Calculated properties

With HSE06, we obtain for Ca2 N2 Ni1 (I4/mmm) a calculated minimum vertical gap between the valence and conduction bands of 2.71 eV.

With HSE06, we obtain for Be2 Cu1 Ga1 Se4 (I-42m) a calculated minimum vertical gap between the valence and conduction bands of 2.87 eV and a calculated Eg (with SOC) of 2.67 eV.

Calculations on double perovskite LiLa2MoO6 with HSE06 yield a calculated minimum vertical gap between the valence and conduction bands of 1.64 eV, a calculated density of 6.29 g cm⁻³ and a decomposition energy (negative if stable) of 28 meV/atom.

With HSE06, we obtain for O6 Ru1 Sr4 (R-3c) a calculated minimum vertical gap between the valence and conduction bands of 1.94 eV.